| compound | space group | method | result |
|---|---|---|---|
| Co3IrN | Pm-3m | r2SCAN, from the Fermi surface | mean plasma frequency 4.67 eV |
| mohite (dicopper tin trisulfide) | - | hybrid DFT (HSE06) | calculated band gap 0.59 eV |
| AcAlGe2 | P-3m1 | DFT (r2SCAN) | mass density 6.72 g/cm3; signed distance to the hull of all other phases (positive above) 7 meV atom⁻¹; crystal binding energy relative to isolated atoms 4.29 eV/atom; DOS(EF) 0.35 per eV per atom |
| SnPO3F (tin(II) monofluorophosphate) | P1 | DFT (r2SCAN) | signed distance to the hull of all other phases (positive above) 27 meV atom⁻¹ |
| UO2Br2 (uranyl bromide) | Cmmm | r2SCAN+D4 | mass density 5.54 g/cm3; signed distance to the hull of all other phases (positive above) 61 meV atom⁻¹ |
| Hf(CN2)2 (hafnium carbodiimide) | Pn-3m | hybrid DFT (HSE06) | calculated band gap 4.12 eV |
| Na2GaAlSi2 | P-6m2 | r2SCAN+rVV10 | mass density 2.43 g/cm3; crystal binding energy relative to isolated atoms 3.19 eV/atom |
| Ca2BCF3 | Cmce | r2SCAN+rVV10 | mass density 3.11 g/cm3; signed distance to the hull of all other phases (positive above) 7 meV atom⁻¹; crystal binding energy relative to isolated atoms 5.92 eV/atom |